First-principles data

We ran transition-state theory on r²SCAN+rVV10 on one Cl2 molecule on free-standing graphene with a six-atom hole (one ring) whose 6 rim atoms are replaced by O (remark: not checked against measurements; rough, by a factor of ten or more; no tunnelling) and found that its log10 of the through-sheet barrier-crossing rate (s⁻¹ per pore, from the gas phase at 1 bar, 25 °C) is -2.9, its log10(A/s⁻¹) for barrier crossing through the sheet, per pore, from the gas at 1 bar and 25 °C is 4.1, its log10 of the through-sheet barrier-crossing rate (s⁻¹ per pore, from the gas phase at 1 bar, 400 °C) is 1.5 and its log10(A/s⁻¹) for barrier crossing through the sheet, per pore, from the gas at 1 bar and 400 °C is 4.6. When one HF molecule on a freestanding h-BN monolayer with one hydrogen-passivated nanopore (a six-atom hexagon removed, 6 rim atoms, one H per rim atom) is calculated with transition-state theory on HSE06-D3(BJ) on r²SCAN+rVV10 geometries (remark: not checked against measurements; rough, by a factor of ten or more; no tunnelling), the log10 of the through-sheet barrier-crossing rate (s⁻¹ per pore, from the gas phase at 1 bar, 25 °C) is -6.6 and the log10 of the through-sheet barrier-crossing rate (s⁻¹ per pore, from the gas phase at 1 bar, 400 °C) is 0.0.